Simulation summary

Q: What does r2SCAN give for neutral B at an interstitial site in GaPtSc (P-6m2) (simulation box of 36 atoms) (remark: doubtful: the cells may differ in a second way, such as a distortion that only some of them made, so their differences needn't come from the stated change)?
A: The density of states within about 0.4 eV of the Fermi level is 0.456 states/eV per atom.

Task: estimate the PBEsol result for Co substituting for Ti in TiS (P63/mmc) (1 in 18).
Answer: density of states within about 0.4 eV of the Fermi level 0.634 states/eV per atom, spin polarisation near the Fermi level -4.55 %, net spin moment of the cell 1.163 μB and largest spin moment on one atom 1.080 μB

Task: estimate the r2SCAN+SOC result for a neutral Ga-on-Sc antisite (next to 2 Ga, 1 Se and 3 Te) in Sc4GaTe2Se (P2/m) (32-atom cell).
Answer: density of states within about 0.4 eV of the Fermi level 0.382 states/eV per atom

Task: estimate the r2SCAN result for a neutral Ge vacancy defect (next to 2 Co, 2 Ge, 2 Ni and 5 Si) in Ni2Co2Si3Ge5 (Cm) (simulation box of 36 atoms).
Answer: density of states within about 0.4 eV of the Fermi level 0.308 states/eV per atom

Q: What does r2SCAN give for a neutral In vacancy (next to 3 N) in In3Al3N2As4 (P3m1) (36-atom cell)?
A: The density of states within about 0.4 eV of the Fermi level is 0.310 states/eV per atom.

Q: What does HSE06 give for a Bi atom occupying a Ti lattice site (site 6 of 7) in Ti7HfC4N4 (R3m) (Bi doping level: 4.76%)?
A: The density of states within about 0.4 eV of the Fermi level is 0.196 states/eV per atom.

Q: What does WC give for NiCoB2 (Amm2)?
A: The density of states within about 0.4 eV of the Fermi level is 0.479 states/eV per atom.

Q: What does optB88-vdW give for a Zn atom occupying a Cu lattice site (site 3 of 3) in AlCu5Pt6 (C2/m) (site fraction 1/15)?
A: The density of states within about 0.4 eV of the Fermi level is 0.527 states/eV per atom.

Q: What does HISS give for a neutral Hf antisite on the Zr site (site 1 of 5) in Zn3Zr12Hf (P4/mmm) (simulation box of 32 atoms)?
A: The density of states within about 0.4 eV of the Fermi level is 0.756 states/eV per atom.

Q: What does LDA (VWN) give for SnHfS2Te2 (P-3m1) (remark: doubtful)?
A: The density of states within about 0.4 eV of the Fermi level is 0.227 states/eV per atom.

Q: What does rev-vdW-DF2 give for neutral interstitial La in TiLaO3 (P-1) (simulation box of 30 atoms)?
A: The density of states within about 0.4 eV of the Fermi level is 0.361 states/eV per atom.

Task: estimate the r2SCAN result for Se substituting for Cl in UNCl (P4/nmm) (25% Se) (remark: doubtful: the cell isn't fully relaxed).
Answer: density of states within about 0.4 eV of the Fermi level 0.712 states/eV per atom, spin polarisation near the Fermi level 99.79 %, net spin moment of the cell 7 μB and largest spin moment on one atom 1.915 μB

Task: estimate the r2SCAN result for a Sn atom occupying a Si lattice site in Co3ZrSi2 (P6/mmm) (site fraction 1/12).
Answer: density of states within about 0.4 eV of the Fermi level 0.572 states/eV per atom

Task: estimate the LDA result for TaSn4S6Se4 (P3m1).
Answer: density of states within about 0.4 eV of the Fermi level 0.193 states/eV per atom

Q: What does HSE06 give for Hg3Pd4 (Immm)?
A: The density of states within about 0.4 eV of the Fermi level is 0.264 states/eV per atom.

Task: estimate the HSE06 result for an O atom occupying a N lattice site in PdRhCa2N (P4/mmm) (site fraction 1/6).
Answer: density of states within about 0.4 eV of the Fermi level 0.361 states/eV per atom

Task: estimate the PBEsol result for a Ga atom occupying an Al lattice site (14-fold site) in Al2Fe (Fd-3m) (site fraction 1/16) (remark: doubtful: the cells may be in different spin or electronic states, so their differences needn't come from the stated change).
Answer: density of states within about 0.4 eV of the Fermi level 0.609 states/eV per atom and net spin moment of the cell 0.001 μB

Task: estimate the SOGGA result for Cd substituting for Al (next to 5 Al, 4 Co and 1 Sc) in ScCo4Al8 (Immm) (1 in 16).
Answer: density of states within about 0.4 eV of the Fermi level 0.718 states/eV per atom

Q: What does GAM give for an In atom occupying an Y lattice site in YLaSeS (R3m) (site fraction 1/7)?
A: The density of states within about 0.4 eV of the Fermi level is 0.805 states/eV per atom.

Task: estimate the WC result for a neutral Pd vacancy in Y2PdGa (Fm-3m) (32-atom cell).
Answer: density of states within about 0.4 eV of the Fermi level 0.707 states/eV per atom

Q: What does LDA give for a neutral Ti vacancy defect (site 1 of 2) in AlCuTi6 (P-6m2) (simulation box of 24 atoms)?
A: The density of states within about 0.4 eV of the Fermi level is 1.411 states/eV per atom.

Task: estimate the PBEsol result for a neutral Nb vacancy defect (14-fold site) in AlRu4Nb3 (P4/mmm) (simulation box of 32 atoms).
Answer: density of states within about 0.4 eV of the Fermi level 0.628 states/eV per atom

Task: estimate the r2SCAN result for a neutral Sn vacancy defect (site 1 of 3) in Sn4Pt3MnBa2 (P-4m2) (simulation box of 30 atoms).
Answer: density of states within about 0.4 eV of the Fermi level 0.557 states/eV per atom, spin polarisation near the Fermi level 0.37 %, net spin moment of the cell 11.71 μB and largest spin moment on one atom 4.182 μB

Q: What does AM05 give for Nb2FeBa3O9 (P-3m1)?
A: The density of states within about 0.4 eV of the Fermi level is 0.356 states/eV per atom, the spin polarisation near the Fermi level is -5.67 % and the largest spin moment on one atom is 1.120 μB.

Task: estimate the r2SCAN result for a P atom occupying a B lattice site (9-fold site) in Ta3B4 (Immm) (site fraction 1/20).
Answer: density of states within about 0.4 eV of the Fermi level 0.282 states/eV per atom

Q: What does PBEsol give for MnMgP (P4/nmm)?
A: The density of states within about 0.4 eV of the Fermi level is 0.545 states/eV per atom, the spin polarisation near the Fermi level is -22.16 % and the largest spin moment on one atom is 1.582 μB.

Task: estimate the HSE06 result for a neutral Mg vacancy defect in CoMgB (P4/nmm) (simulation box of 24 atoms).
Answer: density of states within about 0.4 eV of the Fermi level 0.221 states/eV per atom

Task: estimate the r2SCAN+rVV10 result for a Mg atom occupying a Na lattice site in TcNa4O5 (I4) (site fraction 1/12) (remark: doubtful: the cells may be in different spin or electronic states, so their differences needn't come from the stated change).
Answer: density of states within about 0.4 eV of the Fermi level 0.416 states/eV per atom

Task: estimate the HLE17 result for neutral C at an interstitial site in Mo8Nb (I4/mmm) (simulation box of 27 atoms).
Answer: density of states within about 0.4 eV of the Fermi level 0.762 states/eV per atom

Task: estimate the r2SCAN result for a Hf atom occupying a Pt lattice site in In2Pt (Fm-3m) (site fraction 1/8).
Answer: density of states within about 0.4 eV of the Fermi level 0.399 states/eV per atom

Q: What does rMS-RPBEl give for a Sb atom occupying a Pd lattice site in PdF2 (Pa-3) (site fraction 1/8)?
A: The density of states within about 0.4 eV of the Fermi level is 0.468 states/eV per atom.

Q: What does BLYP give for a Pt atom occupying a Ni lattice site in NiP2 (Pnnm) (site fraction 1/8)?
A: The density of states within about 0.4 eV of the Fermi level is 0.225 states/eV per atom.